Simulation summary

Compound; Symmetry; Case; Theory; Remark; Result
alpha-Al2O3; -; Zr_{Al}–Ca_{Al}, charge +1, spin 1/2, about C1 symmetry, nucleus: Ca with 6 O at 2.06 to 2.40 Å, part of the defect, 4.08 Å from the atom with the most spin; hybrid DFT (HSE06); the isotropic part lacks core polarization; "isotropic ⁴³Ca hyperfine coupling a -12.4 MHz; axial ⁴³Ca hyperfine coupling b (A∥ = a + 2b) -3.56 MHz"
4H-CSi; P6_3mc, no. 186; Cl_{C}–C_{Si}, hexagonal (h) C site and quasicubic (k) Si site, spin moment 0 μB (q = +3) and 1 μB (q = +2), metastable at q = +2; hybrid DFT (HSE06); such barriers missed their lab check, and real ones can be far lower; "Marcus capture barrier (electron capture at charge +3) 2.18 eV; classical capture barrier from the configuration-coordinate curves (hole capture at charge +2) 0.18 eV; Marcus capture barrier (hole capture at charge +2) 0.22 eV"